We ran DFT (r2SCAN) on orthorhombic ordered Ga₀.₅Al₀.₅N in Pna2₁, #33 and found that its modulus of rigidity is 123 GPa and its elastic modulus (E) is 307 GPa.

When hexagonal Ba₂CrVO₆ in P6₃/mmc, #194 is calculated with r2SCAN+U, the formation energy per atom is -2.80 eV atom⁻¹.

When tetragonal Mg₂Ag₆In in P4₂/mnm, #136 is calculated with DFT (PBEsol), the K0 is 92 GPa.

When tetragonal BeZnPb₂As₄ in I4̄, #82 (temperature: 300) is calculated with hybrid DFT (HSE06) (remark: k-mesh untested), the BTE-calculated κ_latt in the direction of easiest heat flow at 300 K (DFT-HSE06) is 10.94 W/(m K), the directionally averaged lattice thermal conductivity κL of the isotopically pure crystal at 300 K from the HSE06 phonon BTE is 10.41 W/(m K), the 300 K lattice thermal conductivity (LTC) along a from the Peierls–Boltzmann equation using HSE06 is 10.94 W/(m K), the lattice thermal conductivity along the b axis at 300 K from the Boltzmann transport equation with HSE06 is 10.94 W/(m K) and the κL,c (300 K, BTE, HSE06) is 9.03 W/(m K).

When tetragonal Sc₄Bi₂O in I4/mmm, #139 is calculated with DFT (r2SCAN), the bandwidth of hyperbolic dispersion is 0.00 eV, the C*ab is 6, the CIELAB lightness is 64, the colour coordinate a* is -1, the b* (yellowness/blueness) is -6 and the smallest eigenvalue of the plasma frequency tensor is 1.65 eV.

When the (10-1) surface of Na6ScTa3Si6O24 in P1 is calculated with DFT (r2SCAN), the surface energy per unit area is 1.08 J m⁻².

When quartz-type GeO₂ (gap: G0W0) is calculated with r2SCAN with the gap of G₀W₀@r2SCAN, with independent particles, the largest principal value of the long-wavelength refractive index n∞ is 1.64 and the single-oscillator energy E0 is 13.1 eV.

We ran DFT (r2SCAN) on the tetragonal Cu₈As(411) surface in I4/mmm, #139 and found that its surface energy per unit area is 1.34 J m⁻².